First-principles data

[PET-OMAD-S (machine-learned potential)] K3Na3Bi2 (P3m1), Rb substituting for K (next to 4 Bi, 1 K and 6 Na), 1 in 12: substitution energy = 0.1 eV
[hybrid DFT (HSE06)] AuPd₂Sc₅ (#140), Hf-for-Sc substitution (12-fold site), substitution level 1/20: substitution energy = 0.6 eV
[DFT (r2SCAN)] hexagonal GaYO₃ (#185), Nb-for-Ga substitution, substitution level 1/6: substitution energy = -0.1 eV
[r2SCAN+D3(BJ)] wurtzite zinc monoxide (#186), H-for-O substitution, substitution level 1/24: substitution energy = 4.7 eV
[r2SCAN+D3(BJ)] Nb₂ZrSnS₈ (#156), Al-for-Sn substitution, substitution level 1/4: substitution energy = -1.1 eV
[hybrid DFT (HSE06)] WMo4N5 (P-6m2), O substituting for N (site 3 of 3), 1 in 20 (remark: doubtful): substitution energy = -0.6 eV
[rev-vdW-DF2] AlGa₅As₄Sb₂ (#156), Si-for-Sb substitution (next to 4 Ga), substitution level 1/8 (remark: doubtful: it includes the strain energy of another functional's geometry): substitution energy = 0.2 eV
[hybrid DFT (HSE06)] AlPS₃Se (#1), Co-for-Al substitution, substitution level 1/6: substitution energy = 2.2 eV
[DFT (PBEsol)] Au₂Nb (#191), Cd-for-Nb substitution, substitution level 1/9 (remark: doubtful): substitution energy = 1.1 eV
[DFT (r2SCAN)] Al₆AsP₅ (#8), Ge-for-P substitution (site 2 of 3), substitution level 1/15: substitution energy = 2.7 eV
[vdW-DF3-opt1] NiCaO₃ (#167), Na-for-Ca substitution, substitution level 1/8 (remark: doubtful: it includes the strain energy of another functional's geometry): substitution energy = 4.8 eV
[hybrid DFT (HSE06)] La2CuO4 (Cmce), Al substituting for Cu, 1 in 4: substitution energy = -6.0 eV